| formula | symmetry | system | functional | result |
|---|---|---|---|---|
| SrV2O6 | C222 | electrons | HSE06+SOC | highest power factor over relaxation time (300 K) 9.3 ×10¹⁰ W/(m K² s); highest power factor over relaxation time (600 K) 17 ×10¹⁰ W/(m K² s); highest power factor over relaxation time (900 K) 19 ×10¹⁰ W/(m K² s) |
| FeSn2(CN)6 | P-3 | - | HSE06 | electronic permittivity 3.74; refractive index 1.93; birefringence 0.120; reflectance below the gap 0.101; electronic polarisability 26.2 Å³ per formula unit |